According to GGA-PBE, CoCuAl2 (space group P4/mmm) has a cell volume per atom of 12.5 Å3/atom.